Simulation summary

compound & symmetry & theory & result & measured \\
\hline
Re7W3 & P3m1, #156 & r2SCAN & ρ_calc 20.28 g/cm^3; mean nearest-neighbour (NN) spacing 2.718 Å; lattice parameter a 2.764 Å; unit cell dimension c 22.96 Å; mean W-site bond distance (CN = 12) 2.819 Å & - \\
GaSbSTe2 & R3m, #160 & PBE+D3(BJ) & ρ_calc 6.223 g/cm^3; mean nearest-neighbour (NN) spacing 2.774 Å; lattice parameter a 3.931 Å; unit cell dimension c 28.64 Å; mean Ga-site bond distance (CN = 3) 2.515 Å & - \\
hcp elemental rubidium & P63/mmc, #194 & PBE & ρ_calc 1.553 g/cm^3; mean nearest-neighbour (NN) spacing 5.047 Å; lattice parameter a 5.065 Å; unit cell dimension c 8.227 Å; min. NN distance for Rb 5.047 Å & Rb (cubic, Im-3m): density 1.53 g/cm³ \\
Mg2TeS & P4/mmm & PBE & ρ_calc 3.841 g/cm^3; mean nearest-neighbour (NN) spacing 2.808 Å; lattice parameter a 4.004 Å; unit cell dimension c 5.617 Å; mean Mg-site bond distance (CN = 6) 2.824 Å & - \\
PbHf2SiO8 & P3m1 & PBEsol & ρ_calc 3.698 g/cm^3; mean nearest-neighbour (NN) spacing 1.806 Å; lattice parameter a 6.072 Å; unit cell dimension c 10.13 Å; mean Hf-site bond distance (CN = 4) 1.923 Å & - \\
lanthanum orthotantalate & P-4m2, #115 & PBE & ρ_calc 8.306 g/cm^3; mean nearest-neighbour (NN) spacing 2.167 Å; lattice parameter a 3.642 Å; unit cell dimension c 5.785 Å; mean La-site bond distance (CN = 4) 2.296 Å & - \\
platinum disulphide & Pa-3, #205 & PBEsol & ρ_calc 8.746 g/cm^3; mean nearest-neighbour (NN) spacing 2.390 Å; lattice parameter a 5.817 Å; mean Pt-site bond distance (CN = 6) 2.390 Å & PtS2 (P-3m1): density 7.85 g/cm³ (300 K) \\
rock-salt niobium(IV) carbide & - & PBE & ρ_calc 7.714 g/cm^3; mean nearest-neighbour (NN) spacing 2.244 Å; lattice parameter a 4.487 Å; mean Nb-site bond distance (CN = 6) 2.244 Å & density 7.82 g/cm³ (cubic, theoretical (fully dense)), a = 4.461 Å (γ, fcc (rock-salt)) \\
AlB3N2P2 & P3m1, #156 & PBE+D3(BJ) & ρ_calc 2.918 g/cm^3; mean nearest-neighbour (NN) spacing 1.843 Å; lattice parameter a 2.605 Å; unit cell dimension c 14.47 Å; mean Al-site bond distance (CN = 6) 2.605 Å & - \\
Sn2Hg2SeTe3 & P4/mmm, #123 & PBE & ρ_calc 7.703 g/cm^3; mean nearest-neighbour (NN) spacing 3.055 Å; lattice parameter a 4.345 Å; unit cell dimension c 12.56 Å; mean Hg-site bond distance (CN = 6) 3.097 Å & - \\
Zr2GeO6 & P-3m1, #164 & r2SCAN & ρ_calc 6.256 g/cm^3; mean nearest-neighbour (NN) spacing 2.083 Å; lattice parameter a 3.560 Å; unit cell dimension c 8.490 Å; mean Ge-site bond distance (CN = 8) 2.088 Å & - \\
Sn3C2Ge & P3m1, #156 & rev-vdW-DF2 & ρ_calc 6.258 g/cm^3; mean nearest-neighbour (NN) spacing 2.282 Å; lattice parameter a 3.778 Å; unit cell dimension c 19.45 Å; Sn-site bond distance averaged over the first neighbor shell 2.264 Å & - \\
AlGa3Na & P6/mmm, #191 & r2SCAN & ρ_calc 4.538 g/cm^3; mean nearest-neighbour (NN) spacing 2.802 Å; lattice parameter a 5.552 Å; unit cell dimension c 7.103 Å; mean Ga-site bond distance (CN = 2) 2.715 Å & - \\
InCu2AlO4 & P2/m, #10 & PBE & ρ_calc 5.664 g/cm^3; mean nearest-neighbour (NN) spacing 1.910 Å; lattice parameter a 5.475 Å; lattice constant b 3.103 Å; unit cell dimension c 6.043 Å; β (conventional cell) 108.1 deg & - \\
Al7CuNb2Ta & Cm, #8 & PBEsol & ρ_calc 5.986 g/cm^3; mean nearest-neighbour (NN) spacing 2.670 Å; lattice parameter a 9.510 Å; lattice constant b 3.778 Å; unit cell dimension c 9.843 Å; β (conventional cell) 103.8 deg & - \\
alpha-quartz silicon(IV) oxide & - & PBEsol & ρ_calc 2.592 g/cm^3; mean nearest-neighbour (NN) spacing 1.617 Å; lattice parameter a 4.950 Å; unit cell dimension c 5.441 Å; min. NN distance for Si 1.617 Å & density 2.65 g/cm³ (α-quartz (low quartz)), a = 4.913, c = 5.405 Å (low quartz (α quartz)) \\